DFT results

[r2SCAN meta-GGA] LaOs2B2 (Fddd), (111) surface: adsorption energy of whole N2 in r2SCAN = -1.50 eV
[r2SCAN meta-GGA] orthorhombic Al2 Ca1 Cu1(010) surface (Cmcm): adsorption energy of whole N2 in r2SCAN = -0.71 eV